{"formula": "the reaction AlH3(N(CH3)3)* → AlH2(N(CH3)3)* + H* on Al-terminated Al3Ti(110) precovered with 17.9 Ti per nm²", "case": "1.4 nm² cell", "xc": "r²SCAN+rVV10//rev-vdW-DF2", "remark": "the same calculation in rev-vdW-DF2 missed its lab check on clean surfaces' barriers; the surface itself rearranges; the program warned about an electronic state; the top lies below the separated reactants or products", "ETS relative to the gas-phase reactant [eV]": -4.56, "ΔETS relative to the clean surface (gas-phase reference for both) [eV]": -2.94}
{"formula": "Ti-site Ta in amorphous Ti38B25N37", "case": "mean over sites", "xc": "PBEsol on r²SCAN geometries", "remark": "not checked against measurements; a learned potential made the glass; sites were chosen for an easy hop of the host's atom", "E_bind to an adjacent Ti vacancy (> 0 for attraction) [eV]": 0.12, "activation barrier for a jump into an adjacent vacant Ti site [eV]": 1.76, "vacancy-hop activation energy relative to Ti self-diffusion (migration barrier difference minus binding energy) [eV]": 0.40}
{"formula": "amorphous InGaZnO_x (In/Ga/Zn molar ratio 1/2/1)", "case": "O atom (of a hydroxyl; neighbours Ga at 1.89 Å (which has 5 O), Ga at 2.05 Å (5 O); H at 1.001 Å; 1.0 Å from the defect) at interstitial H (charge +1; as a hydroxyl; nearest metals Ga at 2.4 Å, Ga at 2.4 Å, Zn at 2.6 Å, Zn at 2.7 Å and In at 2.8 Å)", "xc": "LAK with a full core hole on r²SCAN geometries", "remark": "such values missed their lab check; a learned potential made the glass", "defect-induced shift of the same atom's O K-edge onset [eV]": 1.96, "defect-induced shift of the same atom's O K-edge absorption centroid [eV]": 1.14}
{"formula": "bare TiC(100)", "case": "ordered monolayer of the thiol C18H38S (R-SH → RS* + ½ H2, R = octadecyl), 5.36 molecules per nm², 1 per cell", "xc": "BEEF-vdW on rev-vdW-DF2 geometries", "remark": "this kind of calculation missed its lab check; such changes were mostly too negative", "overlayer-induced change in work function ΔW [eV]": -2.01}
{"formula": "ordered ZnSe0.25S0.75", "sg": "P-43m, cubic", "case": "As_Zn, an ordered alloy", "xc": "DD-RSH-CAM", "As–S nearest-neighbour bond length for charge +3 [Å]": 2.20, "off-centre displacement of the As atom at charge +3 [Å]": 0.04, "As–S nearest-neighbour bond length for charge +2 [Å]": 2.34, "off-centre displacement of the As atom at charge +2 [Å]": 0.03, "As–S nearest-neighbour bond length for charge +1 [Å]": 2.46, "off-centre displacement of the As atom at charge +1 [Å]": 0.16}
{"formula": "Hf0.5Zr0.5O2-on-SiO2 dielectric stack on the (001) surface of silicon", "case": "O atom (bonded to 2 Si at 1.63 Å with an angle of 169°; 4.6 Å from the defect's centre; 0.2 Å into the Si from the Si/SiO2 interface at the channel's lower face) at an O vacancy (charge 0; 2.3 Å into the amorphous SiO2 from the SiO2/Hf0.5Zr0.5O2 interface nearest the channel's lower face) in a stack", "xc": "HSE06 ΔSCF", "remark": "atoms' shifts narrowly missed their lab check; one small model of the interface; includes a wider rearrangement of the stack; includes this model's interface dipole", "O 1s core-level shift (CLS) referenced to the mean binding energy within the a-SiO2 on the channel's upper side in the absence of the defect [eV]": -1.14}
{"formula": "Si2N2O", "case": "recoiling Si atom, sinoite structure, axes c < b < a, bonded to 3 N and 1 O, 200-atom cell at 0 K, kicked along [-1 0.3 -0.33], 23° from pointing at a bonded neighbour, on a line that passes 0.6 Å from the O atom 1.5 Å ahead", "xc": "r²SCAN molecular dynamics", "maximum kinetic energy of any atom other than the PKA at a recoil energy of 35.7 eV [eV]": 14.3}
{"formula": "gas-phase protolysis Al(CH3CH(CH3)O)(CH3)2 + HI → Al(CH3CH(CH3)O)(CH3)I + CH4", "xc": "transition-state theory with Eckart tunneling on ωB97M-V//ωB97X-D3(BJ)", "remark": "this method missed its lab check on rates", "base-10 logarithm of the high-pressure-limit probability of reaction per collision at 100 °C": -7.6, "base-10 logarithm of the high-pressure-limit probability of reaction per collision at 200 °C": -7.0, "base-10 logarithm of the high-pressure-limit probability of reaction per collision at 300 °C": -6.6, "base-10 logarithm of the high-pressure-limit probability of reaction per collision at 400 °C": -6.3}
{"formula": "adsorbate-free AlN(10-10)", "case": "ordered monolayer of the carboxylic acid C12H24O3 (R-COOH → RCOO* + H*, R = 11-hydroxyundecyl, H* on a surface anion), 2.59 molecules per nm², 2 per cell", "xc": "r²SCAN+rVV10 on rev-vdW-DF2 geometries", "remark": "not checked against measurements", "per-molecule reaction energy ΔEr (from the uncoated surface and gaseous reactant, ΔEr < 0 favorable) [eV]": -5.70}
{"formula": "amorphous In-Zn-O with In:Zn = 1:5", "case": "O atom (bonded to 2 In and 2 Zn; 3.11 Å from the defect) at interstitial H (charge -1; as H on metal; nearest metals Zn at 1.6 Å, In at 1.9 Å, Zn at 2.2 Å, Zn at 3.1 Å and In at 3.2 Å)", "xc": "DFT (r2SCAN)", "remark": "such values missed their lab check; a learned potential made the glass; usually not the lowest form at this charge; includes a lasting rearrangement of the glass", "¹⁷O quadrupolar coupling constant C_Q [MHz]": 2.25, "ηQ": 0.40}
{"formula": "hydroxylated (101) face of α-cristobalite SiO2 with 4.9 OH nm⁻² present as single silanols", "case": "band of the O-H stretch of OH bonded to Si (one mode per cell) at the reacting site after the step O-HfCl3* + H2 → O-HfHCl2* + HCl (earlier: HfCl4 binds at O-H and loses Cl as HCl), 1.6 nm² cell", "xc": "rev-vdW-DF2", "remark": "the product may have lower forms", "mean internuclear distance r of the bonds taking part in the stretch [Å]": 0.973}
{"formula": "reaction HCOOH* → HCO* + OH* on Ru(0001) precovered with 1.3 dmbd per nm²", "case": "1.59 nm² cell, dmbd: 2,3-dimethylbutadiene", "xc": "r²SCAN+rVV10//rev-vdW-DF2", "remark": "the same calculation in rev-vdW-DF2 missed its lab check on clean surfaces' barriers; the clean surface's cell may differ in width", "ΔETS relative to the clean surface (gas-phase reference for both) [eV]": -0.06}
{"formula": "MgO", "case": "S_O, charge +3, spin 1/2, about C1 symmetry", "xc": "PBEsol on HSE06 geometries", "remark": "this charge is never the stable one", "total spin-up minus spin-down population of the Mg atoms [electrons]": 0.03, "total spin-up minus spin-down population of the O atoms [electrons]": 0.65, "total spin-up minus spin-down population of the S atoms [electrons]": 0.32}
{"formula": "amorphous In-Ga-O with In:Ga = 1:2", "case": "Ga atom (neighbours O at 1.83, 1.84 and 1.86 Å; H at 1.63 Å; nearest metal Ga at 2.84 Å; 1.63 Å from the defect) at an O vacancy holding one H (charge +1; as H on metal; the missing O was bonded to 2 In and 2 Ga; nearest metals Ga at 1.9 Å, In at 2.1 Å, In at 2.3 Å, Ga at 2.5 Å and Ga at 3.7 Å)", "xc": "DFT (r2SCAN)", "remark": "such values missed their lab check; a learned potential made the glass; the structure isn't a minimum in HSE06", "C_Q (e²qQ/h) of ⁷¹Ga [MHz]": 23.2, "ηQ": 0.50}
{"formula": "ZrN", "sg": "Fm-3m, cubic", "case": "under a constant hydrostatic pressure of 8 GPa, in tension along [111], other stresses relaxed, stress and strain counted from the hydrostatic state", "xc": "DFT (r2SCAN)", "remark": "past the first instability in r2SCAN", "true tensile stress σ at ε = 37.5% [GPa]": 102.2, "true tensile stress σ at ε = 40% [GPa]": 104.0, "true tensile stress σ at ε = 42.5% [GPa]": 105.0, "true tensile stress σ at ε = 45% [GPa]": 104.4, "true tensile stress σ at ε = 47.5% [GPa]": 102.1}
{"formula": "the aqueous cleavage of the Si-O bond of Si(OH)3-OSO2OH (a cluster model of SiO2 in sulfuric acid) by H3PO4 with H3O⁺", "case": "3 further explicit waters, etchant at 1 mol/L, its parts already together, associative path", "xc": "ωB97M-V/SMD//B3LYP-D4", "remark": "this method missed its lab check", "ΔE_elec of the reactant complex vs. separated reactants [kJ mol⁻¹]": -92.4, "ΔE_elec of TS1 (Si–O formation, H transfer) vs. separated reactants [kJ mol⁻¹]": -52.6, "first-intermediate (adduct) electronic energy relative to the free reactants [kJ mol⁻¹]": -75.2, "electronic energy ΔE of the second TS (transfer of H) measured from the separated reactants [kJ mol⁻¹]": -64.9, "ΔEel(separated reactants → adduct IM2) [kJ mol⁻¹]": -70.0, "electronic energy of the third transition state (Si–O bond breaking) with respect to the separated reactants [kJ mol⁻¹]": -65.3}